Computed values

According to rev-vdW-DF2, NaSi [P3m1] has a formation energy of 0.03 eV/atom. At the DFT (PBEsol) level, tetragonal Ga2CuAsS2 [I-4m2, tetragonal] shows a formation energy of -0.48 eV/atom. According to r2SCAN meta-GGA, trigonal AlLaSi2 [P-3m1, trigonal] has a formation energy of -0.57 eV/atom. According to HSE06 hybrid DFT, trigonal PdNiTcSe6 [P312, trigonal] (remark: doubtful: it includes the strain energy of another functional's geometry) has a formation energy of -0.30 eV/atom. At the DFT-LDA level, tetragonal Cu2RuW [I4/mmm, tetragonal] shows a formation energy of 0.26 eV/atom. According to r2SCAN meta-GGA, trigonal TiSi5C6 [P3m1, trigonal] has a formation energy of -0.30 eV/atom. At the r2SCAN meta-GGA level, Y4PNS2 [P2/m] shows a formation energy of -2.09 eV/atom. At the LAK level, hexagonal Ga6Zr2Sc [P6/mmm, hexagonal] (remark: doubtful: it includes the strain energy of another functional's geometry) shows a formation energy of -0.53 eV/atom.